A neutral Si vacancy in AlSiSrZn$_2$ (I4mm) (25-atom cell, from the pure elements) was studied in DFT-LDA, where its E$_{form}$ equals 2.19 eV.
Within r2SCAN meta-GGA, a neutral Au vacancy (14-fold site) in Au10Zn2Bi (P-1) (26-atom cell, from the pure elements) is found to have an E$_{form}$ of 0.29 eV.